Calculated properties

ordered Cs2Te0.5Se0.5S2 [Cm] by vdW-DF-cx → energy of formation -0.98 eV per atom
Sc2AsTe [R3m] by r2SCAN → energy of formation -1.49 eV per atom